Simulation summary

formula	symmetry	system	functional	result
Ga1 In1 O4 Zn1	#10	oxygen vacancy adjacent to a lithium dopant on a zinc site (V_O–Li_Zn), an ordered alloy	DFT-HSE06	binding energy of the complex (positive means attraction) for Fermi energy at the valence band edge 0.01 eV; binding energy of the complex (positive means attraction) for Fermi energy at mid-gap 0.80 eV; binding energy of the complex (positive means attraction) for Fermi energy at the conduction band edge 0.12 eV; binding energy of the complex (positive means attraction) for neutral defects 2.36 eV
beta-Ga2O3	C2/m	In on Ga's site next to interstitial Li	DFT-HSE06	binding energy of the complex (positive means attraction) for In_Ga^0 + Li_i^+1 → (In_Ga-Li_i)^+1 0.10 eV